Simulation summary

## orthorhombic magnesium mercury sulfide Mg2HgS3 (No. 43), Li-on-Hg substitution (Li_Hg), in the growth that favours it most
r²SCAN with HSE06 band edges results
formation energy in the +1 charge state with the Fermi level at the valence band maximum: 0.47 eV
formation energy in the 0 charge state with the Fermi level at the valence band maximum: 1.07 eV
formation energy in the -1 charge state with the Fermi level at the valence band maximum: 1.73 eV